Computed values

## V_O+H complex in a-GaZnO with Ga:Zn = 5:1, charge -1, H coordinated by 2 Ga (1.52 Å, 1.90 Å), nearest-neighbour O of H at 2.17 Å
DFT (r2SCAN) results
remark: a learned potential made the glass; this method's wavenumbers just missed their lab check
highest harmonic vibrational frequency of H: 2126 cm-1
q_Bader(H): -0.43 e

## Hf-site Cr in free-standing 1T-HfS₂ single layer
hybrid DFT (HSE06) results
remark: such sites, shapes and spins missed their lab check
spin magnetic moment per supercell, charge state +2: 2 Bohr magnetons
minimum Cr–S distance for defect charge +2: 2.26 angstrom
QB(Cr) at q = +2: 1.41 e
spin magnetic moment per supercell, charge state +1: 3 Bohr magnetons
minimum Cr–S distance for defect charge +1: 2.33 angstrom
QB(Cr) at q = +1: 1.40 e

## Mo(CO)6 adsorbed on bare α-MoO3(010), coverage 0.77 per nm², intact
r2SCAN+rVV10 results
net atoms-in-molecules (Bader) charge on the adsorbate: 0.02 e
vacuum level shift ΔE_vac due to adsorption: -0.22 eV

## F on O's site in amorphous In-Ga-Zn oxide (In:Ga:Zn = 3:2:1), at an O site originally bonded to Ga at 1.84 Å, In at 2.08 Å, In at 2.11 Å, Fermi level at the conduction band minimum, against ½F2 and ½O2
HISS results
remark: a learned potential made the glass; not checked against measurements; one site in one model
formation energy of the defect in the +1 charge state: -0.74 eV

## bare Mo(110), reaction MoO2Cl2 → MoOCl2* + O* at a full inhibitor layer of butanoic acid (bound by nPrCOOH → C4H7O* + O* + ½ H2; 3.9 per nm²), 1.54 nm² cell, gas at 10 Pa
transition-state theory on optB88-vdW//r2SCAN+rVV10 results
remark: not checked against measurements; a lower path may exist; from a constrained structure, not a true saddle; the inhibitors move aside, over an unknown barrier; the rate leaves out the wait in a deeper state, so may be far too fast; the top may be a constrained point on the way into the layer; with estimated vibrations
log₁₀ of the net reaction rate per surface site (s⁻¹) at 250 °C, side reactions ignored: 1.8
log₁₀ of the net reaction rate per surface site (s⁻¹) at 400 °C, side reactions ignored: 1.1
log₁₀ of the net reaction rate per surface site (s⁻¹) at 550 °C, side reactions ignored: -1.3

## GaCl3 adsorbed on Ru(0001), with a quarter layer of O in hcp hollows (2×2), coverage 0.99 per nm², intact
rev-vdW-DF2 results
remark: not checked against measurements; counts from the monomer, though the vapour can be largely dimers; at best metastable, as a reacted form is lower in r2SCAN+rVV10
adsorption energy, negative when adsorption is favourable: -1.74 eV

## TiPdGe (Pnma), r2SCAN structure, axes b < a < c
LAK results
remark: its Fermi surface is small, so slight doping could change this greatly
ballistic-limit conductance per cross-sectional area, current crossing the (001) plane: 0.0442 ×10¹⁵ S/m²
ballistic-limit conductance per cross-sectional area, current crossing the (100) plane: 0.0398 ×10¹⁵ S/m²
ballistic-limit conductance per cross-sectional area, current crossing the (010) plane: 0.0524 ×10¹⁵ S/m²
ballistic-limit conductance per cross-sectional area, current crossing the (110) plane: 0.0505 ×10¹⁵ S/m²
ballistic-limit conductance per cross-sectional area, current crossing the (101) plane: 0.0413 ×10¹⁵ S/m²
ballistic-limit conductance per cross-sectional area, current crossing the (011) plane: 0.0509 ×10¹⁵ S/m²

## bare W(110), reaction Ru(tmm)(CO)3 → Ru(tmm)(CO)3* (between the inhibitors; Ru(tmm)(CO)3 = tricarbonyl(trimethylenemethane)ruthenium) at a full inhibitor layer of butanal (bound by butanal → C4H7O* + ½ H2; 4.0 per nm²), less one molecule per cell,, 1.48 nm² cell, gas at 10 Pa
transition-state theory on optB88-vdW//r2SCAN+rVV10 results
remark: not checked against measurements; from a constrained structure, not a true saddle; the inhibitors move aside, over an unknown barrier; the top may be a constrained point on the way into the layer; with estimated vibrations
log10[k(250 °C)/s⁻¹] for the adsorbed precursor state reacting: -2.0

## amorphous Ga-Zn mixed oxide with a molar Ga-to-Zn ratio of 1:2, O atom (bonded to 4 Zn; 3.19 Å from the defect) at interstitial H (charge +1; as a hydroxyl; nearest metals Zn at 2.5 Å, Zn at 2.7 Å, Zn at 2.8 Å, Ga at 2.8 Å and Ga at 3.1 Å)
DFT (r2SCAN) results
remark: such values missed their lab check; a learned potential made the glass; includes a lasting rearrangement of the glass
¹⁷O QCC (C_Q): 2.71 MHz
EFG tensor asymmetry: 0.42

## amorphous InGaZnO4 of low density (5.24 g/cm³), Ga atom (with a share of the trapped electrons; neighbours O at 1.84, 1.87 and 1.99 Å; nearest metal Ga at 2.57 Å; 1.45 Å from the defect) at an O vacancy (charge 0; the missing O was bonded to 2 Ga and 1 Zn; nearest metals Ga at 1.4 Å, Ga at 1.6 Å, Zn at 2.2 Å, Ga at 3.3 Å and In at 3.3 Å)
DFT (r2SCAN) results
remark: not checked against measurements; a learned potential made the glass; with the core hole its sign may differ
ΔEB(Ga 1s, initial state) with respect to the pristine-film Ga average: 0.27 eV
change in the atom's initial-state Ga 1s binding energy on introducing the defect: 0.35 eV

## dissociation of adsorbed SiFI₃ into SiFI₂* and I* on Si-terminated t-MoSi₂(112) (tetragonal)
optB88-vdW//rev-vdW-DF2 results
remark: not checked against measurements; an adsorbate has partly split
reaction energy at infinite separation of the adsorbed species: -0.41 eV

## Al₃Sc intermetallic (No. 221), L12 structure, in shear on (111) along [1-10], other stresses relaxed
DFT (r2SCAN) results
remark: not checked against measurements
engineering shear strain at peak shear stress: 19.9 %

## gas-phase EI fragmentation pathway Ni(C₂H₄)(CO)₂ + e⁻ → [Ni(CO)₂]⁺ + C₂H₄ + 2e⁻
PBE0-D3(BJ)//ωB97X-D3(BJ) results
remark: not checked against measurements; the double hybrid and the other functionals disagree
Eth (thermochemical, 0 K): 8.96 eV

## CoSi₂ (cobalt silicide) (No. 225), unsupported 0.75-nm-thick nanosheet with (110) faces, made, 4 ML, T = 300 K, I ∥ [001]
DFT (r2SCAN) results
remark: not checked against measurements
ballistic conductance per unit width: 6.40 G₀/nm
area-normalized ballistic conductance: 0.660 ×10¹⁵ S/m²
ballistic G/A as a fraction of the bulk value: 0.833
ratio of electrical conductivity to that of the bulk for a common constant relaxation time: 0.455

## α-cristobalite SiO₂(101) at a single-silanol coverage of 4.9 groups/nm², etch step (*O)SiF3 + SF4(g) → *OSF3 + SiF4(g) (SF4 breaking the last Si-O back bond; once the site has reacted with 2 HF), 1.63 nm² surface cell
r2SCAN+rVV10 results
zero-point energy correction to the barrier relative to the adsorbed reactant: 0.00 eV
change in zero-point energy from the separated reactants to the transition state: 0.02 eV
ZPE correction to E_ads (before reaction): 0.02 eV
ZPVE term in ΔEr (sep. reactants → sep. products): -0.01 eV

## amorphous Si3N4 with 4.3 NH2 and 4.3 NH per nm², reaction [C5H7O2]* + MoCp2H2 → H* + [C5H7O2]MoH(C5H5)2 (MoCp2H2 = bis(cyclopentadienyl)dihydridomolybdenum) at a full inhibitor layer of acetylacetone (enol) (bound by Hacac + NH2* → C5H7O2* + NH3; 3.4 per nm²), less one molecule per cell,, 1.16 nm² cell, gas at 10 Pa
transition-state theory on rev-vdW-DF2//r2SCAN+rVV10 results
remark: not checked against measurements; a higher saddle may lie on the way; a spectator ligand has slipped on or left its metal; an unconfirmed saddle; its edge-sharing tetrahedra may be unusually reactive; one patch of a glass that a learned potential made; the separated products may be too high; the slab has a lower form; with estimated vibrations
log₁₀ of the net reaction rate per surface site (s⁻¹) at 150 °C, side reactions ignored: -48.6
log₁₀ of the net reaction rate per surface site (s⁻¹) at 250 °C, side reactions ignored: -39.7
log₁₀ of the net reaction rate per surface site (s⁻¹) at 350 °C, side reactions ignored: -33.5

## h-BN-like GaN constrained to flat layers with 25% cation-site Sc forming continuous columns along [0001], unstrained Ga₃₆Sc₁₂N₄₈ supercell
DFT-PBEsol results
remark: not checked against measurements
total energy relative to the wurtzite structure: 257.4 meV per formula unit

## amorphous In-Zn mixed oxide with a molar In-to-Zn ratio of 5:1, O atom (bonded to 3 In and 1 Zn at 2.04 to 2.18 Å), undefected host, quenched structure no. 1
DFT (r2SCAN) results
remark: such values missed their lab check; a learned potential made the glass; the sign means little, as η is near 1
¹⁷O QCC (C_Q): 0.93 MHz
EFG tensor asymmetry: 0.95

## Si, Cl_Si center, charge +2, spin 1/2, about C2v symmetry, nucleus: Si with 4 Si at 2.35 to 2.37 Å, 3.54 Å from the atom with the most spin, mean of 4 alike
hybrid DFT (HSE06) results
remark: the isotropic part lacks core polarization
²⁹Si HFC Axx (principal value of smallest magnitude): -12.8 MHz
intermediate-magnitude principal value of the ²⁹Si hyperfine tensor: -13.9 MHz
largest-magnitude principal value of the ²⁹Si hyperfine tensor: -15.5 MHz

## amorphous indium gallium zinc oxide with an atomic ratio of In:Ga:Zn = 3:1:2, O atom (neighbours In at 2.08 Å (which has 5 O), In at 2.08 Å (4 O), In at 2.18 Å (5 O); 3.31 Å from the defect) at an O vacancy (charge +1; the missing O was bonded to 2 In and 1 Ga; nearest metals In at 1.9 Å, In at 2.1 Å, Ga at 2.3 Å, In at 3.3 Å and In at 3.7 Å)
DFT (r2SCAN) results
remark: a learned potential made the glass; it may ionize in a larger cell; this form is never the stable one in HSE06
s contribution to the local spin moment in the PAW sphere: 0.004 electrons
p-projected spin density integrated over the atomic PAW sphere: 0.055 electrons

## costibite CoSbS (Pmn21), r2SCAN structure, axes a < b < c
DFT (r2SCAN) results
remark: its Fermi surface is small, so slight doping could change this greatly; it has a gap, or nearly one, in some functional, so may be no metal
ballistic-limit conductance per cross-sectional area, current crossing the (001) plane: 0.0137 ×10¹⁵ S/m²
ballistic-limit conductance per cross-sectional area, current crossing the (100) plane: 0.0160 ×10¹⁵ S/m²
ballistic-limit conductance per cross-sectional area, current crossing the (010) plane: 0.0122 ×10¹⁵ S/m²
ballistic-limit conductance per cross-sectional area, current crossing the (110) plane: 0.0150 ×10¹⁵ S/m²
ballistic-limit conductance per cross-sectional area, current crossing the (101) plane: 0.0155 ×10¹⁵ S/m²
ballistic-limit conductance per cross-sectional area, current crossing the (011) plane: 0.0125 ×10¹⁵ S/m²

## Ruddlesden-Popper Sr3Ti2O7 with 2 Zr for Ti in 2 formula units, lowest arrangement found, stress-free, space group P21, the ideal Ruddlesden-Popper cell's axes a ≤ b
DFT (LDA) results
remark: not checked against measurements; functionals disagree on whether it's polar; includes local shifts around the defects
polar displacement parallel to a averaged over titanium sites: 0.005 angstrom
average polar shift of Ti in the b direction: 0.005 angstrom
c component of the average Ti polar displacement: 0.000 angstrom

## C₄H₄NO₂⁻ binding to [Ga(H₂O)₆]³⁺ in water (giving [Ga(C₄H₅NO₂)(OH)(H₂O)₄]²⁺ + H₂O), ligand, in any protonation state: succinimidate
LC-ωPBE-D3(BJ)/SMD//B3LYP-D4 with no outer waters results
remark: the same calculation in ωB97M-V/SMD missed its lab check; the method's mean absolute error on like measurements is 8.8 log units
log10 K_assoc at T = 25 °C: 16.2

## gaseous WO2H, name: hydridodioxotungsten
r2SCAN-D4//ωB97X-D3(BJ) results
remark: not checked against measurements
first vertical ionization energy: 9.54 eV
adiabatic ionization potential: 9.02 eV
EA (vertical): 1.79 eV

## hydrogenated amorphous silicon carbide (SiC:H) with 42% H (modelled as Si40C44H60), reaction Si-Si + H2O → Si-OH + H-Si of one molecule with one Si-Si bond, at one 2.41 Å bond picked as typical, with the attacked Si bonded to 3 C and 1 Si, and the leaving Si to 3 C and 1 Si at angles of 100°, 104° and 118° to the bond
PBE0-D3(BJ) on r2SCAN+rVV10 geometries results
remark: the glass is a bond-switching model
calculated band gap at Γ of the host cell before the molecule is added: 4.57 eV
calculated Eg (supercell, Γ, pre-reaction complex): 4.55 eV
calculated Γ–Γ gap of the periodic cell in the product configuration: 4.65 eV

## Ga-doped SiGe (F-43m, 2.2×10²⁰ cm⁻³, 0.926% of Si sites substituted), ordered alloy supercell, periodic charge-neutral doping, pristine r2SCAN lattice constants
DFT (r2SCAN) results
remark: the same calculation in HSE06 missed its lab check
SOC-induced change in optical effective mass (undoped host, rigid bands, same hole concentration): 18 %

## Pt-site Ir in free-standing 1T-PtS₂ single layer
r2SCAN+rVV10 + SOC results
remark: such values missed their lab check
transition level ε(+/0) measured from the VBM: -0.20 eV
transition level ε(+/0) measured down from the CBM: 2.22 eV
ε(+1/0) vs. vacuum: -6.80 eV
transition level ε(0/-) measured from the VBM: 0.96 eV
transition level ε(0/-) measured down from the CBM: 1.05 eV
ε(0/-1) vs. vacuum: -5.64 eV

## *Ta(NH₂)Cl₄ → *Ta(HCl)(NH)Cl₃ on ε-TaN(101̄1) (N-terminated)
harmonic transition-state theory on rev-vdW-DF2 results
remark: this method missed its lab check on barriers; a bond is so stretched that an adsorbate may be little more than its pieces; the barrier may be far too high, as the path may not begin at the reactant's lowest pose
log10(kf/s⁻¹) at 200 °C: -3.2
log10(kf/s⁻¹) at 300 °C: -0.2
log10(kf/s⁻¹) at 400 °C: 1.8

## CH₃C(CH₂)NCHCNC on Ni-terminated δ-Ni₂Si(100), axes b < a < c
RPBE//rev-vdW-DF2 results
remark: the same calculation in rev-vdW-DF2 missed its lab check
reaction energy to form it from the gases CH₄, NH₃ and H₂: 10.51 eV

## bare Pt(111), one impact of a neutral 6.8 eV Xe atom, incident at 30° from the normal, on a line that passes 0.61 Å from Pt at the top and 0.42 Å from Pt 2.3 Å below the top, slab at 0 K, depths below the host's highest atom, negative above it
r2SCAN molecular dynamics results
remark: one trajectory, not a mean
ΔE_pot(t = 1.3 fs): -0.06 eV
ΔE_pot(t = 24 fs): -0.11 eV
ΔE_pot(t = 44.4 fs): -0.09 eV
ΔE_pot(t = 65 fs): 0.24 eV
ΔE_pot(t = 86.6 fs): 1.45 eV
ΔE_pot(t = 113.2 fs): 4.39 eV

## AuCu3-type YSn₃, r²SCAN geometry
DFT-PBEsol results
average carrier speed at the Fermi level: 10.2 ×10⁵ m/s

## rutile-type TiO₂ with 2 substitutional Sc on the Ti sublattice and 1 vacancy on the O sublattice per 8-formula-unit cell, lowest-energy configuration found, (101) film coherently strained to MoO₂, space group P1, ideal rutile axes
r2SCAN+rVV10 results
remark: not checked against measurements; undoped rutile TiO2 comes out much too soft; includes local shifts around the defects
polar displacement parallel to a averaged over titanium sites: 0.058 angstrom
average polar shift of Ti in the b direction: 0.069 angstrom
c component of the average Ti polar displacement: 0.000 angstrom
ionic polarisation using formal charges: 8.3 μC cm⁻²